Computed values

At the r²SCAN level, ordered YSn<sub>0.5</sub>Ge<sub>0.5</sub> in P2<sub>1</sub>/m shows an occupation n_4s per Ge atom of 1.4, a band center ε_4s − E<sub>F</sub> of occupied Ge states of -8.70 eV, an occupation n_4p per Ge atom of 3.0 and a band center ε_4p − E<sub>F</sub> of occupied Ge states of -2.63 eV.

According to r²SCAN, Y<sub>6</sub>GaAl<sub>2</sub> in Immm has a product of resistivity and electron mean free path along the least favourable axis of 79.7 ×10⁻¹⁶ Ω m².